| Formula | Case | Theory | Remark | Et − EV (+2/+1, m-HfO2) [eV] | Et − EV (+1/0, m-HfO2) [eV] |
|---|---|---|---|---|---|
| an O vacancy with added S near the interface of monoclinic HfO2(001) on amorphous SiO2 | 0.2 Å into the monoclinic HfO2 from interface 1 | TASK | one site in one model; a metastable level in HSE06; the defect moves or rebonds away from this site; includes a wider rearrangement of the stack; the same calculation in HSE06 missed its lab check | 2.43 | 0.96 |